{"compound": "HfN", "space_group": "Fm-3m", "system": "in shear on (111) along [11-2], other stresses relaxed", "method": "PBEsol", "remark": "the same calculation in r2SCAN missed its lab check; in r2SCAN an instability sets in before the peak", "theoretical strength in shear τth (first local maximum of the Cauchy stress) [GPa]": 45.3}